Simulation summary

| Compound | Case | Method | dTS(Ir-Cl), breaking bond [angstrom] | Absolute value of the transition-state imaginary frequency, frozen slab [cm-1] | q_Bader(ads) at the TS [e] | ZPVE correction to the forward barrier height [eV] |
|---|---|---|---|---|---|---|
| IrCl3(ads) → IrCl2(ads) + Cl(ads) on Ir(111) at a Zn precoverage of 15.5 nm⁻² | surface cell area 1.03 nm² | rev-vdW-DF2 | 2.50 | 52 | -1.39 | -0.01 |